transition-state theory on r²SCAN+rVV10 predicts that the reaction Ru(chd)(CO)3 → Ru(chd)(CO)2* + CO* (Ru(chd)(CO)3 = tricarbonyl(1,3-cyclohexadiene)ruthenium) at a full inhibitor layer of aniline (bound by aniline → C6H6N* + ½ H2; 4.5 per nm²) on clean (100) surface of TiN (1.78 nm² cell, gas at 10 Pa) (remark: not checked against measurements; from a constrained structure, not a true saddle; with estimated vibrations) has an Arrhenius activation energy of the surface reaction starting from the adsorbed state at 250 °C of 4.47 eV, a log10 of the forward prefactor in s⁻¹ at 250 °C, with the adsorbed state as the initial state of 11.3, a log10 of the forward rate constant from the adsorbed state (s⁻¹) at 250 °C of -31.7 and a log10 of the reactive uptake coefficient at 250 °C of -46.0.
transition-state theory on rev-vdW-DF2//r²SCAN+rVV10 predicts that the reaction Ru(EtCp)2 → C14H17Ru* + H* (by C-H scission, on the surface's metal atoms; Ru(EtCp)2 = bis(ethylcyclopentadienyl)ruthenium) at a full inhibitor layer of aniline (bound by aniline + OH* → C6H6N* + H2O; 3.8 per nm²), less one molecule per cell, on Ru(0001) surface covered by disordered RuO2 with 3.8 OH/nm² (Ru native-oxide model) (1.57 nm² cell, gas at 10 Pa) (remark: not checked against measurements; its electronic state is in doubt; one patch of a glass that a learned potential made; other bonds change too; the inhibitors move aside, over an unknown barrier; with estimated vibrations) has an Arrhenius activation energy of the surface reaction starting from the adsorbed state at 250 °C of 1.09 eV, a log10 of the forward rate constant from the adsorbed state (s⁻¹) at 250 °C of 3.0, a log10(k_−1/s⁻¹) for the reverse step at 250 °C of 9.8 and a base-10 logarithm of the per-site forward rate in s⁻¹ at 250 °C, assuming no reverse reaction of -1.4.
transition-state theory on ωB97M-V//r²SCAN+rVV10 predicts that the reaction O-H* + HfCl4 → O-HfCl3* + HCl at a full inhibitor layer of benzoic acid (bound by PhCOOH + OH* → C7H5O2* + H2O; 3.4 per nm²), less one molecule per cell, on amorphous SiO2 surface with an OH density of 4.1 nm⁻² (1.45 nm² cell, gas at 10 Pa) (remark: not checked against measurements; one patch of a glass that a learned potential made; the slab has a lower form; with estimated vibrations) has an Arrhenius activation energy of the surface reaction starting from the adsorbed state at 250 °C of 1.08 eV, a log10 of the forward rate constant from the adsorbed state (s⁻¹) at 250 °C of 2.7, a log10(k_−1/s⁻¹) for the reverse step at 250 °C of 11.8 and a log10 of the reactive uptake coefficient at 250 °C of -0.1.
transition-state theory on optB88-vdW//r²SCAN+rVV10 gives the reaction O-H* + HfCl4 → O-HfCl3* + HCl on GaN(0001) with 75% of the surface Ga atoms bearing OH and 25% bearing H2O (1.05 nm² cell, gas at 10 Pa) (remark: r2SCAN+rVV10 missed its lab check on sticking probabilities; a lower path may exist; includes a surface proton's move; other bonds change too; the polar slab has an unscreened field; the slab has a lower form) an Arrhenius activation energy of the surface reaction starting from the adsorbed state at 250 °C of 0.28 eV and a log10 of the forward rate constant from the adsorbed state (s⁻¹) at 250 °C of 9.7.
transition-state theory on ωB97M-V//r²SCAN+rVV10 predicts that the reaction Mo(cht)(CO)2* + H2 → Mo(cht)(CO)2(H2) (which leaves the surface) on β-Si3N4(0001) with 6.0 OH and 6.0 NH per nm², carrying the product of Mo(cht)(CO)3 → Mo(cht)(CO)2* + CO (1.50 nm² cell, gas at 10 Pa) (remark: not checked against measurements; the precursor's own reaction is doubtful; the slab has a lower form) has an Arrhenius activation energy of the surface reaction starting from the adsorbed state at 250 °C of 0.66 eV, a log10 of the forward rate constant from the adsorbed state (s⁻¹) at 250 °C of 5.2, a log10(k_−1/s⁻¹) for the reverse step at 250 °C of 7.3, an E_a for desorption of the gaseous product (Arrhenius, 250 °C) of 0.63 eV, a lg(k_des/s⁻¹) for gaseous product desorption, T = 250 °C of 11.8 and a log10 of the reactive uptake coefficient at 250 °C of -7.5.
transition-state theory on r²SCAN+rVV10 gives the reaction Si(OH)(OtBu)3 → Si(OtBu)3* + OH* (Si(OH)(OtBu)3 = tris(tert-butoxy)(hydroxy)silane) at a full inhibitor layer of (dimethylamino)trimethylsilane (bound by SiMe3(NMe2) → SiC5H14N* + ½ H2; 2.0 per nm²) on bare (110) face of molybdenum (1.54 nm² cell, gas at 10 Pa) (remark: not checked against measurements; from a constrained structure, not a true saddle; the inhibitors move aside, over an unknown barrier; with estimated vibrations) an Arrhenius activation energy of the surface reaction starting from the adsorbed state at 250 °C of 1.72 eV, a log10 of the forward prefactor in s⁻¹ at 250 °C, with the adsorbed state as the initial state of 12.2, a log10 of the forward rate constant from the adsorbed state (s⁻¹) at 250 °C of -4.4 and a log10 of the reactive uptake coefficient at 250 °C of -17.9.
transition-state theory on HSE06-D3(BJ)//r²SCAN+rVV10 predicts that the reaction MoO2(acac)* + H2 → (MoO2(acac)·H2)* (with its H-H bond parted) on amorphous MoO3 with 4.1 OH per nm² (a model of molybdenum's native oxide), carrying the product of O-H* + MoO2(acac)2 → O-MoO2(acac)* + Hacac (1.46 nm² cell, gas at 10 Pa) (remark: not checked against measurements; from a constrained structure, not a true saddle; one patch of a glass that a learned potential made; the precursor's own reaction is doubtful; with estimated vibrations) has an Arrhenius activation energy of the surface reaction starting from the adsorbed state at 250 °C of 1.80 eV, a log10 of the forward rate constant from the adsorbed state (s⁻¹) at 250 °C of -6.1, a log10(k_−1/s⁻¹) for the reverse step at 250 °C of -10.1 and a log10 of the reactive uptake coefficient at 250 °C of -18.2.
transition-state theory on optB88-vdW//r²SCAN+rVV10 predicts that the reaction Ru(EtCp)2 → C14H17Ru* + H* (by C-H scission; Ru(EtCp)2 = bis(ethylcyclopentadienyl)ruthenium) at a full inhibitor layer of phenylphosphonic acid (bound by PhPO3H2 → PC6H6O3* + ½ H2; 1.9 per nm²) on bare (0001) face of ruthenium (1.57 nm² cell, gas at 10 Pa) (remark: not checked against measurements; with estimated vibrations) has an Arrhenius activation energy of the surface reaction starting from the adsorbed state at 250 °C of 1.75 eV, a log10 of the forward rate constant from the adsorbed state (s⁻¹) at 250 °C of -4.0, a log10(k_−1/s⁻¹) for the reverse step at 250 °C of 10.7 and a log10 of the reactive uptake coefficient at 250 °C of -11.3.
transition-state theory on rev-vdW-DF2//r²SCAN+rVV10 gives the reaction Si-H* + Hf(NEtMe)4 → Si-Hf(NEtMe)3* + HNEtMe (Hf(NEtMe)4 = tetrakis(ethylmethylamido)hafnium) on H-passivated Si(110) with a single H bonded to every outermost Si atom (1.25 nm² cell, gas at 10 Pa) (remark: this method missed its lab check on sticking probabilities; a higher saddle may lie on the way; crowded by its periodic images) an Arrhenius activation energy of the surface reaction starting from the adsorbed state at 250 °C of 0.72 eV and a log10 of the forward rate constant from the adsorbed state (s⁻¹) at 250 °C of 5.4.
transition-state theory on ωB97M-V//r²SCAN+rVV10 gives the reaction Ru(tmm)(CO)3 → RuC7H6O3* (in which the surface's O-H bond parts; Ru(tmm)(CO)3 = tricarbonyl(trimethylenemethane)ruthenium) at a full inhibitor layer of butanethiol (bound by BuSH + OH* → C4H9S* + H2O; 5.8 per nm²) on (0001)-oriented hexagonal La2O3 with a hydroxyl-terminated surface carrying 10.0 OH sites per nm² (1.20 nm² cell, gas at 10 Pa) (remark: not checked against measurements; from a constrained structure, not a true saddle; the slab has a lower form; the surface has many forms, and lower ones may exist; with estimated vibrations) an Arrhenius activation energy of the surface reaction starting from the adsorbed state at 250 °C of 5.71 eV, a log10 of the forward rate constant from the adsorbed state (s⁻¹) at 250 °C of -42.7 and a log10 of the reactive uptake coefficient at 250 °C of -57.3.
transition-state theory on rev-vdW-DF2//r²SCAN+rVV10 predicts that the reaction C2H5O* + H2O → EtOH + OH* at a full inhibitor layer of ethanol (bound by EtOH → C2H5O* + ½ H2; 4.2 per nm²) on bare (111) face of platinum (1.67 nm² cell, gas at 10 Pa) (remark: r2SCAN+rVV10 missed its lab check on layers' densities and losses; other bonds change too) has an Arrhenius activation energy of the surface reaction starting from the adsorbed state at 250 °C of 1.27 eV, a log10 of the forward rate constant from the adsorbed state (s⁻¹) at 250 °C of 1.1, a log10(k_−1/s⁻¹) for the reverse step at 250 °C of 5.6, an E_a for desorption of the gaseous product (Arrhenius, 250 °C) of 0.63 eV, a lg(k_des/s⁻¹) for gaseous product desorption, T = 250 °C of 10.7 and a log10 of the reactive uptake coefficient at 250 °C of -10.0.
transition-state theory on rev-vdW-DF2//r²SCAN+rVV10 gives the reaction HfCp2Cl2 → Hf(C5H5)2Cl* + Cl* (HfCp2Cl2 = dichlorobis(cyclopentadienyl)hafnium) at a full inhibitor layer of butanethiol (bound by BuSH → C4H9S* + ½ H2; 6.1 per nm²), less one molecule per cell, on bare (110) face of tungsten (1.48 nm² cell, gas at 10 Pa) (remark: not checked against measurements; from a constrained structure, not a true saddle; its electronic state is in doubt; the reference layer relaxed to a lower form; with estimated vibrations) an Arrhenius activation energy of the surface reaction starting from the adsorbed state at 250 °C of 1.54 eV, a log10 of the forward rate constant from the adsorbed state (s⁻¹) at 250 °C of -2.9 and a base-10 logarithm of the per-site forward rate in s⁻¹ at 250 °C, assuming no reverse reaction of -12.1.